First-principles data

DD-RSH-CAM run on In3AlAs4 (P-43m), K on Al's site, an ordered alloy (remark: a charge may not be stable) finished: photoluminescence linewidth at 300 K for recombination of a conduction-band electron with the defect in charge state 0 = 0.27 eV